DFT results

When a Ga$_\text{Al}$-Si$_\text{Al}$ pair in theta-aluminium oxide in C2/m (charge 0, spin 1/2, on the Al site with 4 O at a mean 1.77 Å and the Al site with 4 O at a mean 1.77 Å, about C1 symmetry, nucleus: O with 1 Ga at 1.90 Å and 3 Al at 1.91 to 1.94 Å, 3.37 Å from the atom with the most spin) is calculated with HSE06 (remark: this charge is never the stable one), the net p-electron spin within the atom's projector augmented-wave sphere is 0.038 electrons.
We ran HSE06 on a Lu$_\text{Hf}$-Cu$_\text{i}$ pair in monoclinic hafnium dioxide (charge +1, spin 1/2, about C1 symmetry, nucleus: O with 1 Cu at 1.92 Å and 3 Hf at 2.14 to 2.21 Å, 1.92 Å from the atom with the most spin) and found that its net p-electron spin within the atom's projector augmented-wave sphere is 0.077 electrons.
We ran HSE06 on a Hf$_\text{Zr}$-Si$_\text{Zr}$ pair in monoclinic zirconium oxide in P2$_{1}$/c (charge -1, spin 1/2, about C1 symmetry, nucleus: O with 1 Si at 1.67 Å and 2 Zr at 2.12 to 2.20 Å, 1.67 Å from the atom with the most spin) and found that its net p-electron spin within the atom's projector augmented-wave sphere is 0.042 electrons.